Computed values

formula  space group  functional  result
Mg2Ni3P  P6_3/mmc, No. 194  r2SCAN  ε″ (interband, 0.5 eV) 85; ε″ (interband, 0.75 eV) 51; ε″ (interband, 1 eV) 42; ε″ (interband, 1.25 eV) 27; ε″ (interband, 1.5 eV) 20; ε″ (interband, 2 eV) 13
Mg5Ga  Amm2, No. 38  r2SCAN  ε″ (interband, 3 eV) 3.9; ε″ (interband, 5 eV) 0.76
Sc2AuGa2  P4/mbm  r2SCAN  ε″ (interband, 3 eV) 9.0; ε″ (interband, 5 eV) 12
Er2Ni2In  Cmmm  r2SCAN  ε″ (interband, 3 eV) 11; ε″ (interband, 5 eV) 6.9
CoRuGa2  P4/mmm, No. 123  r2SCAN  ε″ (interband, 3 eV) 9.9; ε″ (interband, 5 eV) 5.7
La5Ru2Ag  I4/mcm, No. 140  r2SCAN  ε″ (interband, 3 eV) 14; ε″ (interband, 5 eV) 5.2
Co3In2S2  R-3m  r2SCAN  ε″ (interband, 0.5 eV) 21; ε″ (interband, 0.75 eV) 20; ε″ (interband, 1 eV) 22; ε″ (interband, 1.25 eV) 23; ε″ (interband, 1.5 eV) 22; ε″ (interband, 2 eV) 17
ScMg2Ru  P4mm, No. 99  r2SCAN  ε″ (interband, 0.5 eV) 91; ε″ (interband, 0.75 eV) 39; ε″ (interband, 1 eV) 32; ε″ (interband, 1.25 eV) 24; ε″ (interband, 1.5 eV) 13; ε″ (interband, 2 eV) 14
AgAu4Bi  F-43m, No. 216  r2SCAN  ε″ (interband, 0.5 eV) 113; ε″ (interband, 0.75 eV) 96; ε″ (interband, 1 eV) 49; ε″ (interband, 1.25 eV) 21; ε″ (interband, 1.5 eV) 12; ε″ (interband, 2 eV) 18
Ru4AgGa5  P4/mmm, No. 123  r2SCAN  ε″ (interband, 0.5 eV) 69; ε″ (interband, 0.75 eV) 25; ε″ (interband, 1 eV) 15; ε″ (interband, 1.25 eV) 13; ε″ (interband, 1.5 eV) 11; ε″ (interband, 2 eV) 13
HfRhAu  P4/nmm, No. 129  r2SCAN  ε″ (interband, 0.5 eV) 42; ε″ (interband, 0.75 eV) 38; ε″ (interband, 1 eV) 28; ε″ (interband, 1.25 eV) 16; ε″ (interband, 1.5 eV) 12; ε″ (interband, 2 eV) 8.8
Mg3Au5  Cmmm, No. 65  r2SCAN  ε″ (interband, 3 eV) 5.0; ε″ (interband, 5 eV) 3.8
Sr2Au3In6  P-62m  r2SCAN  ε″ (interband, 3 eV) 13; ε″ (interband, 5 eV) 3.7
ordered Nb5Sn1.5Ge1.5  Fmm2, No. 42  r2SCAN  ε″ (interband, 3 eV) 15; ε″ (interband, 5 eV) 9.8
Ca3Ga4  Immm, No. 71  r2SCAN  ε″ (interband, 3 eV) 8.8; ε″ (interband, 5 eV) 5.6
AuGa8  I4/mmm  r2SCAN  ε″ (interband, 3 eV) 6.7; ε″ (interband, 5 eV) 2.0
HfNbB2  Amm2, No. 38  r2SCAN  ε″ (interband, 3 eV) 14; ε″ (interband, 5 eV) 13
Ti4HgCdN2  P-6m2, No. 187  r2SCAN  ε″ (interband, 3 eV) 15; ε″ (interband, 5 eV) 11
Mg2RhCu2  R-3m, No. 166  r2SCAN  ε″ (interband, 0.5 eV) 29; ε″ (interband, 0.75 eV) 31; ε″ (interband, 1 eV) 32; ε″ (interband, 1.25 eV) 28; ε″ (interband, 1.5 eV) 26; ε″ (interband, 2 eV) 14
W2CuP3  C2/m, No. 12  r2SCAN  ε″ (interband, 3 eV) 15; ε″ (interband, 5 eV) 13
La4GeAsI2  P2/m, No. 10  r²SCAN+rVV10  ε″ (interband, 3 eV) 8.3; ε″ (interband, 5 eV) 6.1
HfCu8In3  R3m, No. 160  r2SCAN  ε″ (interband, 0.5 eV) 70; ε″ (interband, 0.75 eV) 58; ε″ (interband, 1 eV) 73; ε″ (interband, 1.25 eV) 72; ε″ (interband, 1.5 eV) 49; ε″ (interband, 2 eV) 25
La6InSb  P4/mmm  r2SCAN  ε″ (interband, 0.5 eV) 65; ε″ (interband, 0.75 eV) 54; ε″ (interband, 1 eV) 50; ε″ (interband, 1.25 eV) 45; ε″ (interband, 1.5 eV) 30; ε″ (interband, 2 eV) 17
Nb6Mo5Ru  Immm, No. 71  r2SCAN  ε″ (interband, 0.5 eV) 81; ε″ (interband, 0.75 eV) 45; ε″ (interband, 1 eV) 36; ε″ (interband, 1.25 eV) 34; ε″ (interband, 1.5 eV) 30; ε″ (interband, 2 eV) 27
BaCu4Ga2  I4/mcm, No. 140  r2SCAN  ε″ (interband, 3 eV) 12; ε″ (interband, 5 eV) 5.4
La2Au6Ga3  R-3c, No. 167  r2SCAN  ε″ (interband, 3 eV) 12; ε″ (interband, 5 eV) 6.9
Sr2Eu2Bi2O  I4/mmm, No. 139  r²SCAN+rVV10  ε″ (interband, 0.5 eV) 6.6; ε″ (interband, 0.75 eV) 4.9; ε″ (interband, 1 eV) 4.6; ε″ (interband, 1.25 eV) 4.1; ε″ (interband, 1.5 eV) 5.0; ε″ (interband, 2 eV) 5.2
Nb4SnB3  P63/mmc  r2SCAN  ε″ (interband, 3 eV) 19; ε″ (interband, 5 eV) 13
YbAgBi  P6_3mc, No. 186  r²SCAN+rVV10  ε″ (interband, 0.5 eV) 26; ε″ (interband, 0.75 eV) 17; ε″ (interband, 1 eV) 10; ε″ (interband, 1.25 eV) 10; ε″ (interband, 1.5 eV) 13; ε″ (interband, 2 eV) 11
Sc4PdIn12  Im-3m  r2SCAN  ε″ (interband, 0.5 eV) 96; ε″ (interband, 0.75 eV) 82; ε″ (interband, 1 eV) 57; ε″ (interband, 1.25 eV) 37; ε″ (interband, 1.5 eV) 32; ε″ (interband, 2 eV) 27
InSn3Te4  P4/mmm  r²SCAN+rVV10  ε″ (interband, 3 eV) 16; ε″ (interband, 5 eV) 2.8
YZnGa2  Cmcm, No. 63  r2SCAN  ε″ (interband, 0.5 eV) 36; ε″ (interband, 0.75 eV) 35; ε″ (interband, 1 eV) 38; ε″ (interband, 1.25 eV) 32; ε″ (interband, 1.5 eV) 27; ε″ (interband, 2 eV) 28